shorted FeCAP made of (001)-oriented Pca21 Hf<sub>0.5</sub>Zr<sub>0.5</sub>O<sub>2</sub> and (111)-oriented, tantalum-terminated TaN electrodes, 8 cation planes thick, ordered alloy, rock-salt TaN strained to fit the film, abrupt single-domain model, polarization counted from cubic fluorite, polarized from bottom to top, with one O moved from the film's outermost layer into the electrode at the top interface, one per 79 Å², neutral cell, planes counted from the interface that the polarization points away from by r2SCAN+rVV10 (remark: not checked against measurements; an electrode reconstructed; the defect may be spread over several sites) -> defect-induced band shift in cation layer 2 with respect to the Fermi level -0.06 eV, defect-induced band shift in cation layer 3 with respect to the Fermi level -0.11 eV, defect-induced band shift in cation layer 4 with respect to the Fermi level -0.16 eV, defect-induced band shift in cation layer 5 with respect to the Fermi level -0.20 eV, defect-induced band shift in cation layer 6 with respect to the Fermi level -0.25 eV